Calculated properties

Zr2Al (P-62m) was studied in PBEsol, where its V/N equals 20.5 Å³/atom.
chalcopyrite AgGaSe₂ was studied in GAM, where its E_form equals -0.42 eV per atom. Experiment gives it a formation enthalpy of -239.4 kJ/mol (298 K, EMF).
SrCaRh₄Sn₄ intermetallic (Cmmm, no. 65) (+3% uniaxial strain along [001]) was studied in PBEsol, where its density of states N(E) averaged over approximately EF ± 0.2 eV equals 0.476 states/eV per atom, its strain energy Es equals 7.022 meV atom⁻¹ and its stress along the uniaxial loading direction (positive for tension) equals 2.863 GPa.
the aluminum niobium oxide AlNbO₄ (P2/c, no. 13) was studied in OFR2, where its V/N equals 10.0 Å³/atom.
the hafnium niobium tungsten nitride HfNb₂WN₄ (Pmm2, no. 25) was studied in SevenNet-0 (machine-learned potential) (remark: without LO-TO splitting), where its maximum zone-center phonon frequency (no LO-TO splitting) equals 550 cm-1.
Within rVV10, TlCl2Br (Cm) (remark: doubtful) is found to have a hole effective mass mh* harmonically averaged over directions of 2.580 m_0.
Within LDA, Al₃GaS₄Te₂ (Cm, no. 8) is found to have an E_form of -0.79 eV per atom.
Within RPA@r2SCAN, the potassium tin hydride K₂SnH₆ (Fm3̄m, no. 225) is found to have an E_form of -0.02 eV per atom.
Within r2SCAN, Hf₃ZrC₂N₂ (Pmm2, no. 25) is found to have an E_form of -1.58 eV per atom.
Within r2SCAN, Ru2Ni3Ag (P4/mmm) is found to have a V/N of 12.6 Å³/atom.
Hf₂WRu intermetallic (P4/mmm, no. 123) was studied in OFR2, where its theoretical energy band gap equals 0.00 eV.
Within PBEsol, the zirconium cobalt silicide Zr₂CoSi₂ (C2/m, no. 12) (-3% uniaxial strain along [100], other dimensions held) is found to have a density of states N(E) averaged over approximately EF ± 0.2 eV of 0.653 states/eV per atom, a strain energy Es of 13.01 meV atom⁻¹ and a stress along the uniaxial loading direction (positive for tension) of -9.294 GPa.
Within r2SCAN, AlRuGa intermetallic (Pmmm, no. 47) (remark: without LO-TO splitting) is found to have a maximum zone-center phonon frequency (no LO-TO splitting) of 376 cm-1.
TiWRu₄Al₂ intermetallic (P4/mmm, no. 123) was studied in r2SCAN, where its E_form equals -0.74 eV per atom.
Cu₅Ag₃ intermetallic (Amm2, no. 38) was studied in r2SCAN, where its theoretical density equals 9.687 g/cm³, its mean NN distance equals 2.603 angstrom, its unit-cell parameter a equals 4.356 angstrom, its length of lattice vector b equals 5.476 angstrom, its lattice parameter c equals 9.216 angstrom and its ⟨d⟩ from the Cu site to its 12 NNs equals 2.683 angstrom.
In₂Ga₃BP₆ (Pmm2, no. 25) was studied in HISS, where its theoretical min. direct gap equals 1.433 eV.
the cesium calcium iodide Cs₂CaI₄ (I4/mmm, no. 139) (+1.6% biaxial strain in the (001) plane, other dimensions held) was studied in DD-r2SCANH, where its theoretical energy band gap equals 6.24 eV.
Within r2SCAN, Ga₂SSeTe (Cm, no. 8) is found to have a unit-cell parameter a of 12.82 angstrom, a length of lattice vector b of 3.934 angstrom, a lattice parameter c of 5.785 angstrom, a theoretical density of 4.708 g/cm³, a mean NN distance of 2.384 angstrom and a lattice parameter β (conventional cell) of 113.9 °.
the gallium vanadium oxide GaVO₄ (Cmcm, no. 63) was studied in N12 (remark: doubtful), where its average electron effective mass equals 3.82 m_0.
Mo₂SiGe₃ (Cm, no. 8) was studied in PBEsol (remark: without LO-TO splitting), where its maximum zone-center phonon frequency (no LO-TO splitting) equals 348 cm-1.
Mg2CdZnS4 (I-42m) was studied in r2SCAN+rVV10 (remark: doubtful: it includes the strain energy of another functional's geometry), where its E_form equals -1.29 eV per atom.
ZrTi3Si4 (Cm) (+2% uniaxial strain along [100]) was studied in r2SCAN, where its lowest zone-center optical phonon frequency (negative if imaginary) equals 165.3 cm-1.
the tantalum vanadium germanide TaVGe (I4/mmm, no. 139) was studied in r2SCAN, where its E_form equals -0.42 eV per atom.
Within HSE06, the lanthanum ruthenium iridium phosphide LaRuIrP₂ (I4̄m2, no. 119) is found to have an E_form of -1.21 eV per atom.
Within r2SCAN+rVV10, the gold chromium oxide Au₂CrO₂ (P3̄m1, no. 164) is found to have an E_form of -1.26 eV per atom.
monoclinic LiMnO₂ (C2/m, no. 12) was studied in MACE-MPA-0 (machine-learned potential) (remark: not the ground state), where its lowest zone-center optical phonon frequency (negative if imaginary) equals 35.61 cm-1.
CoMn₇ intermetallic (Fm3̄m, no. 225) (on the lattice of CoNi7) was studied in PBEsol (remark: without LO-TO splitting), where its maximum zone-center phonon frequency (no LO-TO splitting) equals 294 cm-1.
Within LDA, CaIrPtSi2 (I-4m2) (remark: without LO-TO splitting) is found to have a maximum zone-center phonon frequency (no LO-TO splitting) of 500 cm-1.
the barium lutetium silver oxide Ba₂LuAgO₄ (P4/mmm, no. 123) was studied in PBEsol, where its mean high-frequency relative permittivity equals 4.705 and its directionally averaged long-wavelength refractive index equals 2.169.
Within PBEsol, TbSBr (P4/nmm, no. 129) is found to have an E_form of -1.79 eV per atom.
Fe₈Co₂AlSn intermetallic (I4/mmm, no. 139) was studied in PBEsol (remark: without LO-TO splitting), where its maximum zone-center phonon frequency (no LO-TO splitting) equals 327 cm-1.
Rh₃Sn intermetallic (I4/mmm, no. 139) was studied in r2SCAN, where its theoretical density equals 11.75 g/cm³, its mean NN distance equals 2.753 angstrom, its unit-cell parameter a equals 3.990 angstrom, its lattice parameter c equals 7.589 angstrom and its minimum distance from Rh to any other atom equals 2.753 angstrom.